| Crystal | Space group | System | Method | Remark | Result |
|---|---|---|---|---|---|
| monoclinic Zr$_{2}$O$_{3}$I$_{2}$ | C2/m | - | r2SCAN meta-GGA | - | volume per atom 20.7 Å³ per atom |
| rhombohedral zinc manganese telluride (ZnMnTe$_{2}$) | R3m | (0001) surface plane | r2SCAN+rVV10 | may be polar | γ$_{surf}$ 0.70 J m⁻² |
| orthorhombic calcium zirconium oxide (Ca$_{6}$ZrO$_{8}$) | Cmc2$_{1}$ | (130) surface plane | r2SCAN meta-GGA | on (130), C next to Zr, H to O | E$_{ads}$(dissociated CH$_{4}$, adjacent fragments, r2SCAN) 0.36 eV |
| W3SeS5 | C2/m | - | HSE06+D3 | - | volume per atom 17.1 Å³ per atom |